{"formula": "underdense amorphous InGaZnO4 of density 4.75 g/cm³", "case": "Zn atom (with a share of the trapped electrons; neighbours O at 1.96, 2.05 and 2.05 Å; nearest metal In at 2.70 Å; 3.64 Å from the defect) at interstitial H (charge -1; as a hydroxyl; nearest metals Zn at 2.5 Å, In at 2.9 Å, Ga at 3.3 Å, Ga at 3.4 Å and Zn at 3.6 Å)", "xc": "HSE06 ΔSCF on r²SCAN geometries", "remark": "not checked against measurements; a learned potential made the glass; it may ionize in a larger cell; metals trap two of the electrons, and in HSE06 such forms are almost never as stable as charge +1; without the cell's charged background, about 0.2 eV higher per unit of positive charge", "ΔBE(Zn 2p) relative to the Zn mean in the defect-free film [eV]": -0.33}